{"compound": "bare Si(100), with buckled dimers (p(2×2))", "system": "reaction N2H4 → NHNH2* + H* (dissociative adsorption), 1.18 nm² cell", "method": "r2SCAN+rVV10", "change in the slab's outward dipole per supercell on going from the initial surface to the saddle point [e Å]": 0.18, "Hirshfeld charge Q_Hirsh (reacting N, TS) [e]": -0.11, "Hirshfeld charge Q_Hirsh (reacting H, TS) [e]": 0.00, "change in the cell's outward dipole (with the products adsorbed, from the surface before the step) [e Å]": 0.05}